harmonic transition-state theory on r²SCAN+rVV10//rev-vdW-DF2 run on SiH2Cl2* → SiHCl2* + H* on Co/Si-terminated CoSi(100) with 0.6 iPr-dad per nm², 1.56 nm² cell, iPr-dad: 1,4-diisopropyl-1,4-diazabutadiene (remark: the same calculation in rev-vdW-DF2 missed its lab check on clean surfaces' barriers; the slab's lower magnetic state isn't used) finished: log10 of the backward rate constant in s⁻¹ (300 °C, per site at unit coverages) = 7.8, log10 of the reaction probability per collision from the gas (300 °C, if the layer doesn't block it) = 0.0
r²SCAN run on barium and niobium co-doped tetragonal-phase HfO2 (P42/nmc), at 6.25% and 12.5% of cation sites, respectively, fully relaxed, single Hf26Nb4Ba2O64 SQS (remark: not checked against measurements; the tetragonal cell is distorted, and is tetragonal only on average; the cell is held, and may deform if free) finished: mean optical permittivity = 4.67
r²SCAN+rVV10 run on clean Ge(001)-(2×1) apart from the reaction site, reaction BCl* → B* + Cl* (decomposition of an adsorbed fragment; the group's Cl moves to a surface Ge atom that is bonded to its site) bridging neighbouring atoms of two dimers in one row (Ge and Ge), in-plane supercell area 2.56 nm² (remark: the reference surface relaxed to a lower form; the surface rearranged as it relaxed) finished: zero-point correction to the activation barrier = -0.03 eV, zero-point correction to the reaction energy = -0.01 eV
LC-ωPBE-D3(BJ)/SMD//B3LYP-D4 run on hydrolysis of GeH(SiH3)2–SiH3 (a cluster mimicking SiGe) at the Ge–Si bond promoted by H3PO4(aq), extra explicit H2O: 3, etchant: 1 mol/L, pathway: direct, no adduct (remark: this method missed its lab check) finished: Gibbs energy of the reactant complex relative to the separated reactants (25 °C) = 32.7 kJ/mol, Gibbs energy of the product complex relative to the separated reactants (25 °C) = 44.0 kJ/mol
RPBE on rescaled r²SCAN geometries run on ZrAl3 in I4/mmm, #139, substrate-free layer, 5.38 nm thick, parallel to the (001) plane, D0₂₃, 37 layers, double-sided Al termination with the cleavage plane 2.14 Å above the next Al/Zr layer, 300 K, conduction along [110] (remark: not checked against measurements) finished: ballistic conductance per width = 29.9 G₀/nm, ballistic conductance per cross-sectional area = 0.426 ×10¹⁵ S/m², ratio to the bulk's ballistic conductance per area = 1.01, ratio to the bulk's conductivity (at the same constant relaxation time) = 0.942
r²SCAN run on amorphous InGaO_x (In/Ga = 1/2), O atom (bonded to 3 Ga at 1.87 to 2.07 Å), defect-free quenched configuration #4 (remark: such values missed their lab check; a learned potential made the glass) finished: quadrupole coupling C_Q of ¹⁷O = 3.59 MHz, field-gradient asymmetry η = 0.77
RPBE run on diffusion of the interstitial Cu along the Σ7 (321)[-111] symmetric tilt grain boundary in rock-salt TiN (remark: not checked against measurements) finished: migration barrier (along [-111]) = 2.21 eV
r²SCAN+rVV10 run on S_O defect near the amorphous HfO2/1L MoS2 interface, a-HfO2 side, 1.2 Å from interface 1, site with 3 Hf nearest neighbors (remark: one site in one model; includes a wider rearrangement of the stack; the same calculation in HSE06 missed its lab check) finished: effective correlation energy U (charge +1) = -0.65 eV
HSE06 ΔSCF on r²SCAN geometries run on amorphous InZnO_x (In/Zn = 2/1), O atom (neighbours Zn at 2.04 Å (which has 4 O), In at 2.12 Å (5 O), In at 2.31 Å (5 O); 2.66 Å from the defect) at interstitial H (charge -1; as H on metal; nearest metals In at 1.9 Å, In at 2.0 Å, In at 2.2 Å, In at 3.0 Å and Zn at 3.3 Å) (remark: not checked against measurements; a learned potential made the glass; usually not the lowest form at this charge; includes a lasting rearrangement of the glass; without the cell's charged background, about 0.2 eV higher per unit of positive charge) finished: core-level O 1s binding-energy shift (relative to its element's mean in the defect-free film) = -0.83 eV
HSE06 on r²SCAN geometries run on amorphous In-Ga-Zn oxide (In:Ga:Zn = 2:1:3), Ga atom (bonded to 5 O at 1.87 to 2.06 Å), defect-free, quenched sample 6 (remark: such values missed their lab check; a learned potential made the glass) finished: quadrupole coupling C_Q of ⁷¹Ga = -13.0 MHz
B3LYP-D4/C-PCM run on INT2, aqueous Si–O bond cleavage of cluster Si(OSiH3)(OH)2–OH (models SiO2) by HF2⁻ with NH4⁺, 3 further explicit waters, etchant at 1 mol/L, its parts already together, associative path; at this point: adduct finished: Si-O distance (bond to the leaving group) = 1.663 Å, Si-F distance (new bond) = 1.705 Å, angle between the new bond and the bond to the leaving group = 93 degrees
rev-vdW-DF2 run on pristine Ru(0001) slab, band of the umbrella of CH3 bonded to C (2 modes per cell) at the reacting site after the step ZnEt2 → ZnEt* + Et*, 1.0 nm² per periodic cell (remark: not checked against measurements; the product may have lower forms) finished: infrared intensity (per cell, field normal to the surface) = 3.8 km/mol
rev-vdW-DF2//r²SCAN+rVV10 run on clean GaAs(110), reaction AsH3(g) → AsH2* + H* (dissociative adsorption; AsH2 goes to the Ga atom and H to the As atom) at two top atoms that face each other across a trough (bare Ga and bare As), 1.35 nm² cell (remark: not checked against measurements) finished: adsorption energy before reaction (negative if bound) = -0.50 eV, reaction energy (from the separated reactants to the product) = -0.32 eV
r²SCAN run on zinc blende GaP in F-43m, #216, substitutional Cd impurity at the Ga site complexed with the H interstitial, ground-state structure at each charge state q (remark: not checked against measurements) finished: lowest principal value of the elastic dipole (positive if it expands the crystal) (charge 0) = 9.5 eV, middle principal value of the elastic dipole (positive if it expands the crystal) (charge 0) = 9.5 eV, highest principal value of the elastic dipole (positive if it expands the crystal) (charge 0) = 10.1 eV
transition-state theory on PBEsol with r²SCAN+rVV10's prefactor run on W monomer on Mo(211) (remark: the same calculation in r2SCAN+rVV10 missed its lab check on barriers; the adatom is metastable, as it's lower once it enters or rearranges the surface; the prefactor is assumed, and may be tenfold off) finished: rate per path of exchange with a surface atom (25 °C) = 5.8e-09 s⁻¹, rate per path of exchange with a surface atom (100 °C) = 7.7e-05 s⁻¹, rate per path of exchange with a surface atom (250 °C) = 3.9 s⁻¹, rate per path of exchange with a surface atom (400 °C) = 1600 s⁻¹
r²SCAN run on amorphous In-Zn oxide (In:Zn = 1:5), O atom (bonded to 1 In and 3 Zn; 3.88 Å from the defect) (the lower in shift of 2 such) at interstitial H (charge +1; as a hydroxyl; nearest metals Zn at 2.3 Å, Zn at 2.4 Å, Zn at 2.8 Å, Zn at 2.8 Å and Zn at 2.8 Å) (remark: not checked against measurements; a learned potential made the glass; without the cell's charged background, about 0.2 eV higher per unit of positive charge; with the core hole its sign may differ) finished: initial-state O 1s binding-energy shift (relative to its element's mean in the defect-free film) = 0.14 eV, initial-state O 1s binding-energy shift (relative to the same atom without the defect) = 0.15 eV
HSE06 run on α-Al2O3 in R-3c, C on Al's site next to a vacancy of Al, in its lowest form at each charge (remark: the spin is unsure; the supercell may bias an open shell's anisotropy; not checked against measurements) finished: transition level above the valence band top at a hydrostatic volume change of -1.5% (0/-1) = 1.397 eV, transition level above the valence band top at a hydrostatic volume change of +1.5% (0/-1) = 1.385 eV, transition level above the valence band top at -2% biaxial strain in the (001) plane (0/-1) = 1.347 eV, transition level above the valence band top at +2% biaxial strain in the (001) plane (0/-1) = 1.234 eV, transition level above the valence band top at -1% strain under uniaxial stress along [100] in the most favourable orientation (0/-1) = 1.364 eV, transition level above the valence band top at +1% strain under uniaxial stress along [100] in the most favourable orientation (0/-1) = 1.347 eV
r²SCAN ΔSCF on HSE06 geometries run on HfO2 on SiO2/Si(001), added N atom (bonded to 2 H at 1.00 to 1.01 Å and 1 Si at 1.71 Å; 0.3 Å into the amorphous SiO2 from the Si/SiO2 interface at the channel's upper face) at a Si dangling bond (backed by two Si and one O) with added NH2 (charge 0; 0.2 Å into the amorphous SiO2 from the Si/SiO2 interface at the channel's upper face) in a stack (remark: atoms' shifts narrowly missed their lab check; one small model of the interface) finished: core-level N 1s binding energy (from the valence band maximum of Si, calibrated to one measured line) = 397.74 eV
optB86b-vdW run on 5-layer MoS2 with stacking sequence AbA-BcB-CbC-BaB-AcA, sites labeled bottom to top, uppercase for anions and lowercase for cations (remark: not checked against measurements; this method probably binds layers somewhat too strongly) finished: interlayer binding energy (per interface) = 25.26 meV/Å²
r²SCAN run on amorphous In-Ga-Zn oxide (In:Ga:Zn = 4:1:1), O atom (bonded to 2 In, 1 Ga and 1 Zn at 1.91 to 2.21 Å), defect-free, quenched sample 5 (remark: such values missed their lab check; a learned potential made the glass) finished: quadrupole coupling C_Q of ¹⁷O = -0.84 MHz, field-gradient asymmetry η = 0.32
harmonic transition-state theory on r²SCAN+rVV10//rev-vdW-DF2 run on the reaction SiCl2(CH3)2* → SiCl2CH3* + CH3* on Ni(111) (remark: the same calculation in rev-vdW-DF2 missed its lab check on barriers; only an estimate, as no saddle converged; further bonds break past the saddle) finished: log10 of the forward rate constant in s⁻¹ (200 °C) = 9.5, log10 of the forward rate constant in s⁻¹ (300 °C) = 9.9, log10 of the forward rate constant in s⁻¹ (400 °C) = 10.1, log10 of the backward rate constant in s⁻¹ (300 °C, per site at unit coverages) = 2.3, log10 of the reaction probability per collision from the gas (300 °C) = -0.9
binary-encounter-Bethe (BEB) theory on G0W0 levels//ωB97X-D3(BJ) run on gaseous Ge(NMe2), name: (dimethylamido)germanium (remark: not checked against measurements) finished: total electron-impact ionization cross section at 50 eV = 12.5 Å², total electron-impact ionization cross section at 70 eV = 12.7 Å², total electron-impact ionization cross section at 100 eV = 12.0 Å², total electron-impact ionization cross section at 200 eV = 9.19 Å², total electron-impact ionization cross section at 500 eV = 5.24 Å², total electron-impact ionization cross section at 1000 eV = 3.14 Å²
r²SCAN+rVV10 run on amorphous Al2SiO5, reaction Al-O + HCl → Al-Cl + H-O of one molecule with one Al-O bond, mean over 3 typical bonds (remark: this method missed its lab check on reaction energies; a learned potential made the glass; the search is unsure in glasses with a metal; many such bonds gave no path; at some sites the attacked bond doesn't fully break) finished: reaction energy (from the free gas and the empty glass, negative if favourable) = 1.50 eV
PBE0-D3(BJ)//ωB97X-D3(BJ) run on gas-phase reaction Ru(CH2CHCHCH2)(C6H5C2H5) + F ⟶ Ru(cyclo[C(CHCH3)CHCHCHCHCH])(CH2CHCHCH2) + HF, an abstraction, PhEt: ethylbenzene (remark: the same calculation in ωB97M-V missed its lab check on activation energies) finished: activation enthalpy at 298 K (from separated reactants, doublet path) = -179.4 kJ/mol
r²SCAN run on amorphous In-Ga-Zn oxide (In:Ga:Zn = 3:2:1), In atom (bonded to 6 O; 3.69 Å from the defect) at an O vacancy holding one H (charge +1; as H on metal; the missing O was bonded to 1 In, 2 Ga and 1 Zn; nearest metals Ga at 1.9 Å, In at 2.4 Å, Zn at 2.5 Å, Ga at 2.6 Å and Ga at 3.5 Å) (remark: such values missed their lab check, which had only other elements; a learned potential made the glass) finished: quadrupole coupling C_Q of ¹¹⁵In = -101 MHz, field-gradient asymmetry η = 0.51
TASK run on H_i near the interfaces of the ZrO2/SiO2/Si(001) stack, 0.7 Å into a-SiO2 from interface 2 (first SiO2-ZrO2 interface), bonded to 1 O for q = +1, to 1 Si for q = -1 (remark: one site in one model; one charge is only metastable; includes a wider rearrangement of the stack; its depth differs with its charge; the same calculation in HSE06 missed its lab check) finished: transition level above valence band of Si (+1/-1) = -0.34 eV
DD-PBE0 on HSE06 geometries run on polar orthorhombic HfO2 in Pca21, #29, substitutional Sr impurity at the Hf site complexed with a substitutional Y impurity at the Hf site, charge 0, spin 1/2, about C1 symmetry, nucleus: Hf with 7 O at 2.02 to 2.25 Å, 4.39 Å from the atom with the most spin (remark: a lower, rearranged state exists; the electron may be partly the host's own; the isotropic part lacks core polarization) finished: isotropic ¹⁷⁷Hf hyperfine coupling a = 5.00 MHz, axial ¹⁷⁷Hf hyperfine coupling b (A∥ = a + 2b) = 2.58 MHz
r²SCAN+rVV10 run on WSSe bilayer sliding from AbA BcB to AbA CaC stacking, lower layer Se-W-S and upper layer S-W-Se from the bottom, -2% in-plane biaxial strain, sites labeled bottom to top, uppercase for anions and lowercase for cations (remark: not checked against measurements) finished: lattice constant (fixed at the lone layer's with this strain) = 3.172 Å, magnitude of the electrostatic potential step across a lone WSSe layer on this lattice = 0.736 V, change in the electrostatic potential step (vacuum above minus below) = 116.3 mV, switchable 2D polarization (half the magnitude of the change in the vertical dipole per area) = 0.515 pC/m, interlayer binding energy = 22.18 meV/Å², sliding barrier = 13.99 meV per unit cell
r²SCAN on HSE06 geometries run on m-ZrO2, substitutional Cl impurity at the O site complexed with a substitutional Ga impurity at the Zr site, charge -1, spin 1/2, on the O site with 3 Zr at a mean 2.09 Å, about C1 symmetry, nucleus: Zr with 7 O at 2.05 to 2.30 Å, 5.64 Å from the atom with the most spin (remark: not checked against measurements; this charge is never the stable one) finished: quadrupole coupling eQVzz/h of ⁹¹Zr = -25.7 MHz
rev-vdW-DF2 run on the reaction OH* → H* + O* on Rh(111) precovered with 9.9 O per nm², 1.01 nm² cell (remark: this method missed its lab check on clean surfaces' barriers; the layer rearranges into a higher form than its reference, and a lower one may exist; the search may have missed a lower arrangement of the layer) finished: reverse activation barrier from the separately adsorbed products = 0.83 eV
rev-vdW-DF2 run on AlH3 adsorbed on Al/Cu-terminated θ-CuAl2(101) (remark: this method missed its lab check) finished: adsorption energy (negative if bound) = -1.60 eV, formation energy (against Al(s) and H2(g)) = -0.21 eV
r²SCAN+rVV10 run on t-phase HfO2 (P42/nmc) with 6.25% Na (cation-site basis) and 4.69% compensating O vacancies (O-site basis), fully relaxed, single Hf30Na2O61 SQS (remark: the tetragonal cell is distorted, and is tetragonal only on average) finished: mean Born effective charge of Na = 1.14 e, mean Born effective charge of Hf = 5.15 e, mean Born effective charge of O = -2.57 e